{"formula": "the reaction RuO4* → RuO3* + O* on Ru(0001) precovered with 5.9 CH3 per nm²", "case": "1.02 nm² cell", "xc": "harmonic transition-state theory on optB88-vdW//rev-vdW-DF2", "remark": "the same calculation in rev-vdW-DF2 missed its lab check on clean surfaces' barriers; an adsorbed state may be short-lived; it may split as it lands; may be too fast, as any rise to the separated fragments isn't counted", "log10 of the forward rate constant in s⁻¹ at 200 °C": 12.4, "log10 of the forward rate constant in s⁻¹ at 300 °C": 12.4, "log10 of the forward rate constant in s⁻¹ at 400 °C": 12.5}
{"formula": "*C2H5 → *C2H4 + *H on the Hf/N-terminated HfN(100) facet", "xc": "harmonic transition-state theory on rev-vdW-DF2", "remark": "this method missed its lab check on barriers", "log10 of the forward rate constant in s⁻¹ at 200 °C": 2.6, "log10 of the forward rate constant in s⁻¹ at 300 °C": 4.5, "log10 of the forward rate constant in s⁻¹ at 400 °C": 5.8, "lg(k_rev/s⁻¹) at 300 °C, site-normalised, unit coverages": 6.6}
{"formula": "HCHO(ads) → CH2(ads) + O(ads) on Al/Cu-terminated θ-CuAl2(101)", "xc": "harmonic transition-state theory on optB88-vdW//rev-vdW-DF2", "remark": "the same calculation in rev-vdW-DF2 missed its lab check on barriers", "log10 of the forward rate constant in s⁻¹ at 200 °C": 8.3, "log10 of the forward rate constant in s⁻¹ at 300 °C": 9.1, "log10 of the forward rate constant in s⁻¹ at 400 °C": 9.8, "lg(k_rev/s⁻¹) at 300 °C, site-normalised, unit coverages": -3.8, "log10 of the reactive uptake coefficient per gas-surface collision at T = 300 °C": 0.0}
{"formula": "the reaction Al(Me-amd)Cl2* → Al(Me-amd)Cl* + Cl* on Al-terminated NiAl(100)", "case": "Me-amd: N,N'-dimethylacetamidinate", "xc": "harmonic transition-state theory on optB88-vdW//rev-vdW-DF2", "remark": "the same calculation in rev-vdW-DF2 missed its lab check on barriers", "log10 of the forward rate constant in s⁻¹ at 200 °C": 8.1, "log10 of the forward rate constant in s⁻¹ at 300 °C": 9.0, "log10 of the forward rate constant in s⁻¹ at 400 °C": 9.6, "lg(k_rev/s⁻¹) at 300 °C, site-normalised, unit coverages": 7.7, "log10 of the reactive uptake coefficient per gas-surface collision at T = 300 °C": 0.0}
{"formula": "dissociation of adsorbed N2H4 into 2 NH2* on Ir(111) precovered with 1.2 EtCp nm⁻²", "case": "periodic surface cell of 1.61 square nanometres", "xc": "harmonic transition-state theory on optB88-vdW//rev-vdW-DF2", "remark": "the same calculation in rev-vdW-DF2 missed its lab check on clean surfaces' barriers", "log10 of the forward rate constant in s⁻¹ at 200 °C": 9.0, "log10 of the forward rate constant in s⁻¹ at 300 °C": 9.5, "log10 of the forward rate constant in s⁻¹ at 400 °C": 9.9, "lg(k_rev/s⁻¹) at 300 °C, site-normalised, unit coverages": 1.2}
{"formula": "the reaction CH3N(CH)CH2CH2N(CH3)CH3* → CH3N(CH3)CH2CH2NCH3* + CH* on Al-terminated Ni2Al3(10-11)", "xc": "harmonic transition-state theory on rev-vdW-DF2", "remark": "this method missed its lab check on barriers", "log10 of the forward rate constant in s⁻¹ at 200 °C": 5.7, "log10 of the forward rate constant in s⁻¹ at 300 °C": 7.1, "log10 of the forward rate constant in s⁻¹ at 400 °C": 8.1, "lg(k_rev/s⁻¹) at 300 °C, site-normalised, unit coverages": -8.6}
{"formula": "reaction Ta(NH3)Cp(CO)3* → Ta(NH3)Cp(CO)2* + CO* on N-terminated ε-TaN(10-11)", "xc": "harmonic transition-state theory on RPBE//rev-vdW-DF2", "remark": "the barrier may be too low, as DFT didn't follow the whole path", "log10 of the forward rate constant in s⁻¹ at 200 °C": 8.1, "log10 of the forward rate constant in s⁻¹ at 300 °C": 8.9, "log10 of the forward rate constant in s⁻¹ at 400 °C": 9.4}
{"formula": "elementary step SiI2* + * → SiI* + I* on Mo5Si3(110) with Si termination", "xc": "harmonic transition-state theory on r2SCAN+rVV10//rev-vdW-DF2", "remark": "the same calculation in rev-vdW-DF2 missed its lab check on barriers", "log10 of the forward rate constant in s⁻¹ at 200 °C": 8.8, "log10 of the forward rate constant in s⁻¹ at 300 °C": 9.5, "log10 of the forward rate constant in s⁻¹ at 400 °C": 9.9, "lg(k_rev/s⁻¹) at 300 °C, site-normalised, unit coverages": 3.5, "log10 of the reactive uptake coefficient per gas-surface collision at T = 300 °C": 0.0}
{"formula": "the reaction HI* → H* + I* on Al/Rh-terminated RhAl(110) precovered with 4.9 I per nm²", "case": "1.01 nm² cell", "xc": "harmonic transition-state theory on RPBE//rev-vdW-DF2", "remark": "an adsorbed state may be short-lived; a lower path, on which other bonds change too, may exist; the reactant is unbound in this method, so this means little", "log10 of the forward rate constant in s⁻¹ at 200 °C": 6.6, "log10 of the forward rate constant in s⁻¹ at 300 °C": 7.6, "log10 of the forward rate constant in s⁻¹ at 400 °C": 8.3}
{"formula": "the reaction Mo(CH3C(O)CC(CH3)O)(acac)* → Mo(acac)* + CH3C(O)CC(CH3)O* on Mo(110) precovered with 11.4 O per nm²", "case": "1.75 nm² cell, acac: acetylacetonate", "xc": "harmonic transition-state theory on RPBE//rev-vdW-DF2", "remark": "the layer rearranges into a higher form than its reference, and a lower one may exist; an adsorbed state may be short-lived; the layer has a lower arrangement that the search missed; the barrier may be too low, as DFT didn't follow the whole path", "log10 of the forward rate constant in s⁻¹ at 200 °C": 0.4, "log10 of the forward rate constant in s⁻¹ at 300 °C": 2.6, "log10 of the forward rate constant in s⁻¹ at 400 °C": 4.2}
{"formula": "the reaction NH3* → NH2* + H* on Ru/Si-terminated CsCl-type RuSi(110) precovered with 10.3 Si per nm²", "case": "0.97 nm² cell", "xc": "harmonic transition-state theory on r2SCAN+rVV10//rev-vdW-DF2", "remark": "the same calculation in rev-vdW-DF2 missed its lab check on clean surfaces' barriers", "log10 of the forward rate constant in s⁻¹ at 200 °C": 11.1, "log10 of the forward rate constant in s⁻¹ at 300 °C": 11.4, "log10 of the forward rate constant in s⁻¹ at 400 °C": 11.6, "lg(k_rev/s⁻¹) at 300 °C, site-normalised, unit coverages": 6.2, "log10 of the reactive uptake coefficient per gas-surface collision at T = 300 °C": 0.0}
{"formula": "dissociation of adsorbed CHCCHCCHO into adsorbed CHCCHCCO and H on Rh(100)", "xc": "harmonic transition-state theory on RPBE//rev-vdW-DF2", "log10 of the forward rate constant in s⁻¹ at 200 °C": 8.7, "log10 of the forward rate constant in s⁻¹ at 300 °C": 9.7, "log10 of the forward rate constant in s⁻¹ at 400 °C": 10.3, "lg(k_rev/s⁻¹) at 300 °C, site-normalised, unit coverages": 5.6}